| formula | space group | system | method | remark | surface energy σ [J m⁻²] |
|---|---|---|---|---|---|
| CrCo5Ga4 | P4/mmm | (110) surface, 4.0 Å film | PBEsol | - | 1.9 |
| intermetallic Bi2Pd (110) surface | Fm-3m | 7.2 Å film | HSE06 | doubtful: it includes the strain energy of another functional's geometry | 0.5 |